Computed values

| crystal | functional | remark | result |
|---|---|---|---|
| O-site vacancy in amorphous quaternary In–Ga–Zn–O, In:Ga:Zn = 3:2:1 | HSE06 (relaxed in HSE06) | a learned potential made the glass; not checked against measurements | standard deviation over samples of the barrier to long-range migration out of the deepest site, charge state +2 0.21 eV |
| interstitial H in amorphous In-Sn-Zn oxide (In:Sn:Zn = 1:1:1) | r²SCAN | a learned potential made the glass; the activation energy is too high, to judge by measurements on In-Ga-Zn oxides | standard deviation over samples of the barrier to long-range migration out of the deepest site, charge state +1 0.19 eV |
| interstitial H in amorphous In-Ga-Zn oxide (In:Ga:Zn = 1:3:2) | HSE06 (relaxed in HSE06) | a learned potential made the glass; the activation energy is too high, to judge by measurements | standard deviation over samples of the barrier to long-range migration out of the deepest site, charge state +1 0.15 eV |